DFT results

Q: What does HSE06+SOC give for In0.8125Ga0.1875As/In0.8125Al0.1875As on In0.8125Al0.1875As(110)?
A: The electron barrier from the first layer into the second is 0.225 eV, the hole barrier from the first layer into the second is 0.100 eV, the calculated first layer's gap is 0.390 eV and the calculated second layer's gap is 0.715 eV.

Q: What does HSE06+SOC give for the GaN/InAlN (In content 31.25%) heterojunction (substrate: GaN(0001))?
A: The electron barrier from the first layer into the second is -0.211 eV and the calculated first layer's gap is 3.223 eV.